DFT results

Calculations on BrCs<sub>2</sub>I<sub>3</sub>Sn in I4mm with DFT-HSE06 yield a calculated band gap of 1.37 eV.